InGaZnO4 (indium gallium zinc oxide) (P2/m, #10), Ir-on-Ga substitution (Ir_Ga), cations ordered, energetically most favourable configuration at each charge by HSE06 (remark: not checked against measurements) → (0/+) CTL above the VBM 2.22 eV, pressure derivative of the (+1/0) level position above the valence-band maximum -6 meV/GPa, d(EC − ET)/dp, +1/0 level 29 meV/GPa
3C-carborundum, H-N pair (H_i–N_C), ground-state structure at each charge state q by HSE06 (remark: the pair may not be bound; not checked against measurements) → (0/2+) CTL above the VBM 1.19 eV, pressure derivative of the (+2/0) level position above the valence-band maximum 0 meV/GPa, d(EC − ET)/dp, +2/0 level -3 meV/GPa
Ru interstitial in a-Ta2O5, lowest-energy site per supercell, averaged over supercells by DD-PBE0 on r2SCAN geometries (remark: not checked against measurements; a learned potential made the glass; charge or spin leaves the guest in some cells) → (-/0) CTL above the VBM 4.77 eV
Sb replacing one Sn atom in isolated 1L puckered SnS by r2SCAN+rVV10 (remark: one charge is never the lowest in HSE06 (negative U); such values missed their lab check) → (0/+) CTL above the VBM 1.33 eV, (0/+) CTL below the CBM 0.54 eV, (+1/0) charge transition level relative to the vacuum level -3.62 eV, (-/0) CTL above the VBM 1.20 eV, (-/0) CTL below the CBM 0.67 eV, (0/-1) charge transition level relative to the vacuum level -3.75 eV